Simulation summary

| compound | system | method | remark | shift in the O K-edge absorption threshold with respect to the same atom without the defect [eV] | O K-edge absorption centroid shift relative to the same atom without the defect [eV] |
|---|---|---|---|---|---|
| am-InGaZnO₄ | O atom (neighbours Zn at 2.02 Å (which has 4 O), In at 2.11 Å (5 O), In at 2.12 Å (5 O), In at 2.27 Å (5 O); 2.54 Å from the defect) at an O vacancy (charge +2; the missing O was bonded to 3 In; nearest metals In at 2.1 Å, In at 2.2 Å, In at 2.2 Å, Zn at 3.0 Å and In at 3.2 Å) | LAK with a full core hole on r²SCAN geometries | such values missed their lab check; a learned potential made the glass | -0.37 | -0.36 |